Simulation summary

crystal; symmetry; case; method; remark; result
YHfIr2; P4/mmm; (110) surface, 4.5 Å film; r2SCAN; -; DOS within ~0.2 eV of E_F 0.552 states/eV per atom
Sc2SbTe; P4/mmm, tetragonal; (110) surface plane, 8.7 Å film; r2SCAN; doubtful; DOS within ~0.2 eV of E_F 0.460 states/eV per atom
LaY4Se5; R-3m, rhombohedral; -; TM; -; DOS within ~0.2 eV of E_F 0.528 states/eV per atom
ThCd2; P6/mmm, hexagonal; (10-11) surface plane, 10.6 Å film; r2SCAN; doubtful; DOS within ~0.2 eV of E_F 0.699 states/eV per atom
SnAsSe3; R3m, rhombohedral; -; N12; -; DOS within ~0.2 eV of E_F 0.522 states/eV per atom
BaAg3In; -; slab model of the (100) surface, about 8 Å thick, with Zn for the outermost Ag; HSE06; -; DOS within ~0.2 eV of E_F 0.541 states/eV per atom
MnBSi; P21/m; (010) surface, 4.3 Å film; PBEsol; -; "DOS within ~0.2 eV of E_F 0.496 states/eV per atom; spin polarization near the Fermi level -68.88 %; maximum spin magnetic moment on a single atom 2.149 μ_B"
Ag4SnSb; P4/mmm, tetragonal; -; r2SCAN-L; -; DOS within ~0.2 eV of E_F 0.366 states/eV per atom